Computed values

At the PET-OMAD-S (machine-learned potential) level, rhombohedral Sc$_{4}$AlN$_{5}$ (No. 166) shows a formation energy of -1.92 eV per atom.
At the PET-OMAD-S (machine-learned potential) level, rhombohedral TlGaTe$_{2}$ (No. 166) shows a formation energy of -0.22 eV per atom.
According to PET-MAD-S 1.6 (machine-learned potential), rhombohedral Ge$_{9}$Si (No. 160) has a formation energy of 0.00 eV per atom.
At the DFT-PBEsol level, trigonal HfCo$_{2}$Cu (No. 156) shows a formation energy of 0.30 eV per atom.
At the PBE+D3(BJ) level, AlB5N6 (Amm2) shows a formation energy of -1.03 eV per atom.
Experimentally, ZrO2 (monoclinic, P21/c) has a formation enthalpy of -258.5 kcal/mol, or -3.737 eV/atom (298 K). At the MACE-MPA-0 (machine-learned potential) level, rutile-type ZrO$_{2}$ shows a formation energy of -3.48 eV per atom.
At the DFT-r2SCAN level, tetragonal Pt$_{5}$InSi (No. 123) shows a formation energy of -0.60 eV per atom.
At the PET-OMAD-S (machine-learned potential) level, Hf3ZrCN3 (Amm2) shows a formation energy of -1.77 eV per atom.
At the DFT-PBE level, monoclinic LiSbZr$_{2}$O$_{6}$ (No. 12) (remark: doubtful: it includes the strain energy of another functional's geometry) shows a formation energy of -2.53 eV per atom.
According to DFT (LDA), GeBiSbTe4 (I-4m2) has a formation energy of -0.02 eV per atom.
According to DFT-PBE, rhombohedral K$_{6}$NbPSe$_{8}$ (No. 146) has a formation energy of -1.00 eV per atom.
According to r²SCAN+rVV10, VSnS3Se (P3m1) (remark: doubtful: it includes the strain energy of another functional's geometry) has a formation energy of -0.69 eV per atom.
According to DFT-PBE, InAlN2 (Cm) (remark: doubtful: it includes the strain energy of another functional's geometry) has a formation energy of -0.57 eV per atom.
At the MACE-MPA-0+D3(BJ) (machine-learned potential) level, trigonal CdZn$_{5}$S$_{6}$ (No. 156) shows a formation energy of -0.82 eV per atom.
In the lab, PbSeO4 (orthorhombic) shows a formation enthalpy of -617 kJ/mol. At the TPSS level, monoclinic PbSeO$_{4}$ (No. 15) (remark: doubtful: it includes the strain energy of another functional's geometry) shows a formation energy of -0.83 eV per atom.
According to PBE+D3(BJ), rhombohedral PbSiSb$_{2}$ (No. 160) has a formation energy of 0.30 eV per atom.